When the reaction SiH3CH3(g) → SiH2CH3* + H* (dissociative adsorption) at two neighbouring rebonded atoms at a step's foot (bare Ge and bare Ge) on stepped Si(001)-(2×1) with rebonded SB steps, H-terminated except at the reaction site (in-plane supercell area 4.73 nm²) is calculated with transition-state theory on RPBE//r2SCAN+rVV10 (remark: r2SCAN+rVV10 missed its lab check on barriers), the log₁₀ of the rate of crossing the barrier from the gas, per free site, in s⁻¹, at p = 1 Torr and T = 400 °C is 0.2, the log₁₀ of the rate of crossing the barrier from the gas, per free site, in s⁻¹, at p = 1 Torr and T = 600 °C is 0.7, the log₁₀ of the rate of crossing the barrier from the gas, per free site, in s⁻¹, at p = 1 Torr and T = 800 °C is 1.1 and the log₁₀ of the rate of crossing the barrier from the gas, per free site, in s⁻¹, at p = 1 Torr and T = 1000 °C is 1.3.